First-principles data

Task: estimate the r²SCAN result for Co₃Ru(10-10) surface (space group P-3m1) (4.4 Å slab).
Answer: DOS within ~0.2 eV of EF 0.954 states/eV per atom, spin polarisation near the Fermi level -51.58 % and maximum atom-resolved spin moment 2.111 μB

Task: estimate the TM result for the (100) surface of Ag4Cu3 (space group C2/m) (9.4 Å film).
Answer: work function φ 4.43 eV